DFT results

1. excess W atom dissolved in P-doped SiO2 glass with P:Si of 1:8, charge 0, mean over cells: r2SCAN (remark: the glass is a bond-switching model; an electronic state is unsure) Bader charge of W at the transition state of migration 1.45 e, M<sub>tot</sub> (migration transition state) 0.7 μB, first-neighbor distance of W at the saddle point for migration 1.83 Å, host strain energy at the saddle point of the hop 10.69 eV
2. rutile TiO2 (P42/mnm), Mg on Ti's site next to Mg on Ti's site, charge -1, spin 1/2, about C1 symmetry, nucleus: O with 3 Ti at 1.90 to 2.01 Å, 2.53 Å from the atom with the most spin: DD-PBE0 on HSE06 geometries (remark: this charge is never the stable one; the sign means little, as η is near 1) ¹⁷O quadrupolar coupling constant C<sub>Q</sub> 1.61 MHz